monoclinic ordered Cd₀.₄Hg₀.₄Zn₀.₂Se₀.₆S₀.₄ (space group No. 8) | HSE06 | energy of mixing ΔE_mix (reference states: Cd₂Hg₂ZnS₅ and Cd₂Hg₂ZnSe₅, both in space group Cm): 3.655 meV atom⁻¹